Computed values

Within r²SCAN, chalcopyrite magnesium germanium diarsenide (remark: the crystal is unstable) is found to have a reaction energy for release of solid As of -0.02 eV per As atom.

Within r²SCAN, monoclinic lanthanum diarsenide in #14 is found to have a reaction energy for release of solid As of 0.04 eV per As atom and a first-step mass loss due to As release of 25.9 %.